Relaxed structures from a DFT study of these cases, among others:
- an antiparallel bilayer of CdCl2 on ZrSe2 in AbC AcB stacking; sites lettered from the bottom, anions in capitals, strained to a common lattice
- an antiparallel bilayer of CdCl2 on ZrSe2 in AbC BaC stacking; sites lettered from the bottom, anions in capitals, strained to a common lattice
- an antiparallel bilayer of CdCl2 on ZrSe2 midway between AbC AcB and AbC BaC stacking; sites lettered from the bottom, anions in capitals, strained to a common lattice
- an antiparallel bilayer of CdCl2 on ZrSe2 in AbC CbA stacking; sites lettered from the bottom, anions in capitals, strained to a common lattice
- an antiparallel bilayer of CdCl2 on ZrSe2 sliding from AbC AcB to AbC BaC stacking; sites lettered from the bottom, anions in capitals, strained to a common lattice
- an antiparallel bilayer of CdCl2 on ZrSe2 with its upper layer shifted 1/6 of the cell's long diagonal from AbC CbA stacking; sites lettered from the bottom, anions in capitals, strained to a common lattice
- an antiparallel bilayer of CdCl2 on ZrSe2 with its upper layer shifted 5/12 of the cell's long diagonal from AbC CbA stacking; sites lettered from the bottom, anions in capitals, strained to a common lattice
- an antiparallel bilayer of CdCl2 on ZrSe2 with its upper layer shifted 7/12 of the cell's long diagonal from AbC CbA stacking; sites lettered from the bottom, anions in capitals, strained to a common lattice

They can include metastable forms, forms that only their symmetry keeps from distorting, and reference structures, such as a clean host or a free molecule. Many lattices were held, and may come from another functional.

A free-standing sheet (1 Cd, 2 Cl, 2 Se and 1 Zr atoms), relaxed in r2SCAN+rVV10:
6
Lattice="3.2896 -1.8992 0 3.2896 1.8992 0 0 0 24" pbc="T T F"
Se 0 0 7.124
Zr 2.193 0 8.69
Se 4.386 0 10.254
Cl 4.386 0 13.958
Cd 2.193 0 15.417
Cl 0 0 16.876

A free-standing sheet (1 Cd, 2 Cl, 2 Se and 1 Zr atoms), relaxed in r2SCAN+rVV10 with the layers' lateral shift held:
6
Lattice="3.2896 -1.8992 0 3.2896 1.8992 0 0 0 24" pbc="T T F"
Se 0.001 0 7.252
Zr 2.196 0 8.817
Se 4.383 0 10.381
Cl 5.494 0 13.831
Cd 3.287 0 15.289
Cl 1.088 0 16.748

A free-standing sheet (1 Cd, 2 Cl, 2 Se and 1 Zr atoms), relaxed in r2SCAN+rVV10:
6
Lattice="3.2896 -1.8992 0 3.2896 1.8992 0 0 0 24" pbc="T T F"
Se 0 0 7.439
Zr 2.193 0 9.004
Se 4.386 0 10.569
Cl 0 0 13.646
Cd 4.386 0 15.101
Cl 2.193 0 16.56

A free-standing sheet (1 Cd, 2 Cl, 2 Se and 1 Zr atoms), relaxed in r2SCAN+rVV10 with the layers' lateral shift held:
6
Lattice="3.2896 -1.8992 0 3.2896 1.8992 0 0 0 24" pbc="T T F"
Se 6.578 0 7.403
Zr 2.192 0 8.968
Se 4.388 0 10.533
Cl 0.544 0 13.681
Cd 4.935 0 15.137
Cl 2.744 0 16.596

A free-standing sheet (1 Cd, 2 Cl, 2 Se and 1 Zr atoms), relaxed in r2SCAN+rVV10 with the layers' lateral shift held:
6
Lattice="3.2896 -1.8992 0 3.2896 1.8992 0 0 0 24" pbc="T T F"
Se 0 0 7.37
Zr 2.193 0 8.935
Se 4.386 0 10.499
Cl 1.097 0 13.714
Cd 5.482 0 15.171
Cl 3.289 0 16.63

A free-standing sheet (1 Cd, 2 Cl, 2 Se and 1 Zr atoms), relaxed in r2SCAN+rVV10 with the layers' lateral shift held:
6
Lattice="3.2896 -1.8992 0 3.2896 1.8992 0 0 0 24" pbc="T T F"
Se 0 0 7.382
Zr 2.194 0 8.947
Se 4.385 0 10.512
Cl 1.649 0 13.701
Cd 6.03 0 15.158
Cl 3.835 0 16.617

A free-standing sheet (1 Cd, 2 Cl, 2 Se and 1 Zr atoms), relaxed in r2SCAN+rVV10:
6
Lattice="3.2896 -1.8992 0 3.2896 1.8992 0 0 0 24" pbc="T T F"
Se 0 0 7.405
Zr 2.193 0 8.97
Se 4.386 0 10.535
Cl 2.193 0 13.678
Cd 0 0 15.135
Cl 4.386 0 16.594

A free-standing sheet (1 Cd, 2 Cl, 2 Se and 1 Zr atoms), relaxed in r2SCAN+rVV10 with the layers' lateral shift held:
6
Lattice="3.2896 -1.8992 0 3.2896 1.8992 0 0 0 24" pbc="T T F"
Se 6.578 0 7.247
Zr 2.191 0 8.812
Se 4.389 0 10.376
Cl 3.278 0 13.836
Cd 1.099 0 15.294
Cl 5.491 0 16.754

A free-standing sheet (1 Cd, 2 Cl, 2 Se and 1 Zr atoms), relaxed in rev-vdW-DF2:
6
Lattice="3.2821 -1.8949 0 3.2821 1.8949 0 0 0 24" pbc="T T F"
Se 0 0 7.123
Zr 2.188 0 8.704
Se 4.376 0 10.284
Cl 4.376 0 13.914
Cd 2.188 0 15.396
Cl 0 0 16.877

A free-standing sheet (1 Cd, 2 Cl, 2 Se and 1 Zr atoms), relaxed in rev-vdW-DF2 with the layers' lateral shift held:
6
Lattice="3.2821 -1.8949 0 3.2821 1.8949 0 0 0 24" pbc="T T F"
Se 0.001 0 7.242
Zr 2.191 0 8.824
Se 4.372 0 10.403
Cl 5.483 0 13.794
Cd 3.279 0 15.276
Cl 1.084 0 16.758

A free-standing sheet (1 Cd, 2 Cl, 2 Se and 1 Zr atoms), relaxed in rev-vdW-DF2:
6
Lattice="3.2821 -1.8949 0 3.2821 1.8949 0 0 0 24" pbc="T T F"
Se 0 0 7.419
Zr 2.188 0 9
Se 4.376 0 10.581
Cl 0 0 13.619
Cd 4.376 0 15.099
Cl 2.188 0 16.58

A free-standing sheet (1 Cd, 2 Cl, 2 Se and 1 Zr atoms), relaxed in rev-vdW-DF2 with the layers' lateral shift held:
6
Lattice="3.2821 -1.8949 0 3.2821 1.8949 0 0 0 24" pbc="T T F"
Se 6.563 0 7.387
Zr 2.188 0 8.968
Se 4.378 0 10.549
Cl 0.543 0 13.651
Cd 4.924 0 15.131
Cl 2.738 0 16.612

A free-standing sheet (1 Cd, 2 Cl, 2 Se and 1 Zr atoms), relaxed in rev-vdW-DF2 with the layers' lateral shift held:
6
Lattice="3.2821 -1.8949 0 3.2821 1.8949 0 0 0 24" pbc="T T F"
Se 0 0 7.354
Zr 2.188 0 8.935
Se 4.376 0 10.516
Cl 1.095 0 13.683
Cd 5.47 0 15.164
Cl 3.282 0 16.645

A free-standing sheet (1 Cd, 2 Cl, 2 Se and 1 Zr atoms), relaxed in rev-vdW-DF2 with the layers' lateral shift held:
6
Lattice="3.2821 -1.8949 0 3.2821 1.8949 0 0 0 24" pbc="T T F"
Se 0 0 7.367
Zr 2.189 0 8.948
Se 4.375 0 10.529
Cl 1.646 0 13.67
Cd 6.016 0 15.151
Cl 3.826 0 16.633

A free-standing sheet (1 Cd, 2 Cl, 2 Se and 1 Zr atoms), relaxed in rev-vdW-DF2:
6
Lattice="3.2821 -1.8949 0 3.2821 1.8949 0 0 0 24" pbc="T T F"
Se 0 0 7.39
Zr 2.188 0 8.971
Se 4.376 0 10.552
Cl 2.188 0 13.647
Cd 0 0 15.128
Cl 4.376 0 16.609

A free-standing sheet (1 Cd, 2 Cl, 2 Se and 1 Zr atoms), relaxed in rev-vdW-DF2 with the layers' lateral shift held:
6
Lattice="3.2821 -1.8949 0 3.2821 1.8949 0 0 0 24" pbc="T T F"
Se 6.563 0 7.237
Zr 2.185 0 8.818
Se 4.38 0 10.398
Cl 3.269 0 13.799
Cd 1.097 0 15.281
Cl 5.48 0 16.763

A free-standing sheet (1 Cd, 2 Cl, 2 Se and 1 Zr atoms), relaxed in optB86b-vdW:
6
Lattice="3.2751 -1.8909 0 3.2751 1.8909 0 0 0 24" pbc="T T F"
Se 0 0 7.121
Zr 2.183 0 8.706
Se 4.367 0 10.289
Cl 4.367 0 13.911
Cd 2.183 0 15.396
Cl 0 0 16.879

A free-standing sheet (1 Cd, 2 Cl, 2 Se and 1 Zr atoms), relaxed in optB86b-vdW with the layers' lateral shift held:
6
Lattice="3.2751 -1.8909 0 3.2751 1.8909 0 0 0 24" pbc="T T F"
Se 0.001 0 7.239
Zr 2.186 0 8.824
Se 4.363 0 10.407
Cl 5.472 0 13.794
Cd 3.272 0 15.278
Cl 1.081 0 16.761

A free-standing sheet (1 Cd, 2 Cl, 2 Se and 1 Zr atoms), relaxed in optB86b-vdW:
6
Lattice="3.2751 -1.8909 0 3.2751 1.8909 0 0 0 24" pbc="T T F"
Se 0 0 7.413
Zr 2.183 0 8.998
Se 4.367 0 10.582
Cl 0 0 13.62
Cd 4.367 0 15.103
Cl 2.183 0 16.586

A free-standing sheet (1 Cd, 2 Cl, 2 Se and 1 Zr atoms), relaxed in optB86b-vdW with the layers' lateral shift held:
6
Lattice="3.2751 -1.8909 0 3.2751 1.8909 0 0 0 24" pbc="T T F"
Se 6.549 0 7.381
Zr 2.183 0 8.966
Se 4.369 0 10.549
Cl 0.541 0 13.653
Cd 4.914 0 15.135
Cl 2.733 0 16.619

A free-standing sheet (1 Cd, 2 Cl, 2 Se and 1 Zr atoms), relaxed in optB86b-vdW with the layers' lateral shift held:
6
Lattice="3.2751 -1.8909 0 3.2751 1.8909 0 0 0 24" pbc="T T F"
Se 0 0 7.348
Zr 2.184 0 8.933
Se 4.367 0 10.517
Cl 1.092 0 13.685
Cd 5.458 0 15.168
Cl 3.275 0 16.651

A free-standing sheet (1 Cd, 2 Cl, 2 Se and 1 Zr atoms), relaxed in optB86b-vdW with the layers' lateral shift held:
6
Lattice="3.2751 -1.8909 0 3.2751 1.8909 0 0 0 24" pbc="T T F"
Se 0 0 7.361
Zr 2.184 0 8.945
Se 4.365 0 10.53
Cl 1.642 0 13.672
Cd 6.003 0 15.155
Cl 3.817 0 16.639

A free-standing sheet (1 Cd, 2 Cl, 2 Se and 1 Zr atoms), relaxed in optB86b-vdW:
6
Lattice="3.2751 -1.8909 0 3.2751 1.8909 0 0 0 24" pbc="T T F"
Se 0 0 7.384
Zr 2.183 0 8.968
Se 4.367 0 10.553
Cl 2.183 0 13.649
Cd 0 0 15.132
Cl 4.367 0 16.615

A free-standing sheet (1 Cd, 2 Cl, 2 Se and 1 Zr atoms), relaxed in optB86b-vdW with the layers' lateral shift held:
6
Lattice="3.2751 -1.8909 0 3.2751 1.8909 0 0 0 24" pbc="T T F"
Se 6.549 0 7.234
Zr 2.18 0 8.818
Se 4.371 0 10.402
Cl 3.261 0 13.799
Cd 1.095 0 15.283
Cl 5.469 0 16.766

A free-standing sheet (1 Cd, 2 Cl, 2 Se and 1 Zr atoms), relaxed in LDA:
6
Lattice="3.2236 -1.8611 0 3.2236 1.8611 0 0 0 24" pbc="T T F"
Se 0 0 7.215
Zr 2.149 0 8.783
Se 4.298 0 10.351
Cl 4.298 0 13.895
Cd 2.149 0 15.342
Cl 0 0 16.786

A free-standing sheet (1 Cd, 2 Cl, 2 Se and 1 Zr atoms), relaxed in LDA with the layers' lateral shift held:
6
Lattice="3.2236 -1.8611 0 3.2236 1.8611 0 0 0 24" pbc="T T F"
Se 0 0 7.341
Zr 2.151 0 8.909
Se 4.296 0 10.478
Cl 5.381 0 13.769
Cd 3.222 0 15.215
Cl 1.068 0 16.66

A free-standing sheet (1 Cd, 2 Cl, 2 Se and 1 Zr atoms), relaxed in LDA:
6
Lattice="3.2236 -1.8611 0 3.2236 1.8611 0 0 0 24" pbc="T T F"
Se 0 0 7.536
Zr 2.149 0 9.104
Se 4.298 0 10.674
Cl 0 0 13.573
Cd 4.298 0 15.02
Cl 2.149 0 16.464

A free-standing sheet (1 Cd, 2 Cl, 2 Se and 1 Zr atoms), relaxed in LDA with the layers' lateral shift held:
6
Lattice="3.2236 -1.8611 0 3.2236 1.8611 0 0 0 24" pbc="T T F"
Se 6.446 0 7.499
Zr 2.149 0 9.068
Se 4.299 0 10.638
Cl 0.534 0 13.61
Cd 4.836 0 15.056
Cl 2.689 0 16.501

A free-standing sheet (1 Cd, 2 Cl, 2 Se and 1 Zr atoms), relaxed in LDA with the layers' lateral shift held:
6
Lattice="3.2236 -1.8611 0 3.2236 1.8611 0 0 0 24" pbc="T T F"
Se 0 0 7.459
Zr 2.149 0 9.027
Se 4.298 0 10.597
Cl 1.075 0 13.65
Cd 5.373 0 15.097
Cl 3.223 0 16.541

A free-standing sheet (1 Cd, 2 Cl, 2 Se and 1 Zr atoms), relaxed in LDA with the layers' lateral shift held:
6
Lattice="3.2236 -1.8611 0 3.2236 1.8611 0 0 0 24" pbc="T T F"
Se 0 0 7.47
Zr 2.15 0 9.037
Se 4.297 0 10.608
Cl 1.615 0 13.64
Cd 5.909 0 15.086
Cl 3.758 0 16.531

A free-standing sheet (1 Cd, 2 Cl, 2 Se and 1 Zr atoms), relaxed in LDA:
6
Lattice="3.2236 -1.8611 0 3.2236 1.8611 0 0 0 24" pbc="T T F"
Se 0 0 7.496
Zr 2.149 0 9.063
Se 4.298 0 10.635
Cl 2.149 0 13.613
Cd 0 0 15.06
Cl 4.298 0 16.504

A free-standing sheet (1 Cd, 2 Cl, 2 Se and 1 Zr atoms), relaxed in LDA with the layers' lateral shift held:
6
Lattice="3.2236 -1.8611 0 3.2236 1.8611 0 0 0 24" pbc="T T F"
Se 0 0 7.333
Zr 2.147 0 8.902
Se 4.3 0 10.47
Cl 3.215 0 13.776
Cd 1.077 0 15.223
Cl 5.379 0 16.667

A free-standing sheet (1 Cd, 2 Cl, 2 Se and 1 Zr atoms), relaxed in r2SCAN+rVV10 with the layers' lateral shift held:
6
Lattice="3.2896 -1.8992 0 3.2896 1.8992 0 0 0 24" pbc="T T F"
Se 3.289 1.897 7.322
Zr 2.193 -0.002 8.887
Se 4.386 0.004 10.452
Cl 1.097 0.466 13.762
Cd 5.482 0.477 15.219
Cl 3.289 0.482 16.678
